First-principles data

| formula | case | functional | remark | result |
|---|---|---|---|---|
| CH on Ru(0001) with 5.9 preadsorbed N atoms per nm² | surface cell area 1.02 nm² | r²SCAN+rVV10//rev-vdW-DF2 | the same calculation in rev-vdW-DF2 missed its lab check on clean surfaces | formation energy ΔEf with respect to gaseous CH4 and H2 1.08 eV; adsorption energy relative to that on the clean surface (positive = destabilized) 0.64 eV |
| F dopant at the O site of amorphous In-Zn-O with cation ratio In:Zn = 1:2 | oxygen position formerly bound to zinc (1.99 Å) and indium (2.17, 2.19, 2.35 Å), electron chemical potential at the CBM, atomic references ½F2 and ½O2 | r2SCAN | a learned potential made the glass; not checked against measurements; one site in one model; in a larger cell the conduction band may take its electrons | defect formation energy E^f[X^q] for q = -1 1.48 eV |
| cyclo-SiSiSi adsorbed on Ir(111) | - | RPBE//rev-vdW-DF2 | the same calculation in rev-vdW-DF2 missed its lab check; an adsorbate's atoms are at most weakly bonded to each other | formation energy ΔEf with respect to gaseous SiH4 and H2 -3.36 eV |
| water molecule taken up intact or as two OH groups by an amorphous oxide of indium, gallium and zinc in the atomic ratio 4:2:3 | at a site beside a void where it rests at charge 0 as two hydroxyls, with O bonded to Zn at 1.93 Å, Ga at 1.96 Å, and O bonded to Ga at 1.92 Å, Zn at 1.97 Å, In at 2.44 Å, Fermi level at the conduction band minimum, against water vapour | HSE06 (relaxed in HSE06) | a learned potential made the glass; not checked against measurements, and a related check on crystals missed; without dispersion; one site in one model | defect formation energy E^f[X^q] for q = 0 -0.98 eV |
| Rh(C2H4)2Cp adsorbed on Rh(111) precovered with 5.1 O per nm² | 1.57 nm² cell | r²SCAN+rVV10//rev-vdW-DF2 | the same calculation in rev-vdW-DF2 missed its lab check on clean surfaces; the slab's lower magnetic state isn't used | formation energy (against Rh(C2H4)2Cp(g)) -1.59 eV; adsorption energy relative to that on the clean surface (positive = destabilized) 0.18 eV |
| AlHCp adsorbed on Al/Ir-terminated IrAl(110) | - | optB88-vdW//rev-vdW-DF2 | the same calculation in rev-vdW-DF2 missed its lab check | formation energy E_f with respect to solid aluminum and gaseous CH4 and H2 3.27 eV |
| CH3C(C)CH3 adsorbed on Al/Co-terminated CoAl(110) | - | RPBE//rev-vdW-DF2 | the same calculation in rev-vdW-DF2 missed its lab check | formation energy ΔEf with respect to gaseous CH4 and H2 3.97 eV |
| Mo(CH3C(CH2)(CH3)N) adsorbed on Si-terminated hexagonal MoSi2(10-11) | - | RPBE//rev-vdW-DF2 | the same calculation in rev-vdW-DF2 missed its lab check | energy of formation from Mo(s), CH4(g), NH3(g) and H2(g) 4.19 eV |
| TaF adsorbed on the nitrogen-terminated (10-11) face of epsilon-phase TaN | - | r²SCAN+rVV10//rev-vdW-DF2 | the same calculation in rev-vdW-DF2 missed its lab check | formation energy E_f with respect to solid tantalum and gaseous HF and H2 -1.48 eV |
| interstitial molecular O2 in amorphous gallium zinc oxide (Ga:Zn = 2:1) | EF at CBM, vs. O2(g), site bordering a void, molecular O2 with S = 1 for q = 0, one O without metal bonds, the other with O–Zn bond length 2.49 Å | r2SCAN | a learned potential made the glass; not checked against measurements, and a related check on crystals missed; without dispersion; one site in one model | defect formation energy E^f[X^q] for q = 0 0.40 eV; defect formation energy E^f[X^q] for q = -1 -0.94 eV; defect formation energy E^f[X^q] for q = -2 -2.10 eV |
| amorphous indium gallium oxide (In:Ga = 1:2 in atomic ratio) with interstitial fluorine | site where it relaxes to a fluoride ion in charge state -1, F coordinated to two In atoms at 2.10 and 2.10 Å, EF at the CBM, relative to ½F2 | HISS | a learned potential made the glass; not checked against measurements; one site in one model | defect formation energy E^f[X^q] for q = -1 -4.00 eV |
| SiCl3 adsorbed on Cu(111) | - | rev-vdW-DF2 | this method missed its lab check | ΔE_form with HCl, SiH4 and H2 gases as the energy reference -3.12 eV |